Computed values

Crystal; Symmetry; Case; Functional; Remark; Harmonic frequency ω [cm⁻¹]
cubic Y₂O₃; Ia-3; nitrogen–aluminum defect pair (N_O–Al_Y), charge +2, C1 symmetry, local vibrational mode: the 3rd highest of 5, shared by the defect's Al and N; RPBE at r2SCAN's lattice; its lab check passed, but had no case like this; 670